formula  case  theory  shortest bond from adsorbate Cl to surface Hf [Å]  shortest hydrogen bond (O-H···Cl, from the surface's H to the acceptor) [Å]  largest change in Cl-Cl bond length on adsorption [Å]
hydroxylated monoclinic HfO2(-111) (2.3 terminal OH and 2.3 bridging OH per nm²) with adsorbed Cl2  coverage 0.76 per nm², intact  r²SCAN+rVV10  3.08  2.43  0.099